First-principles data

SF4/anatase TiO2(101) adsorption system with a bare substrate, coverage 0.86 per nm², reacted: split into SF3 (on O) and F (on Ti), 1 S-F bond opened; r²SCAN+rVV10; d_min(F_ads-Ti_surf) 1.80 Å; d_min(S_ads-O_surf) 1.75 Å
TiF4 adsorbed on bare C54-TiSi2(001), coverage 0.64 per nm², intact; rev-vdW-DF2 (remark: the thin slab distorts; the surface is metastable, as it has a lower form); d_min(F_ads-Ti_surf) 1.96 Å